Q: What does DFT-LDA give for Ga₂PN [P4̄m2, #115]?
A: The volume per atom is 15 Å^3/atom.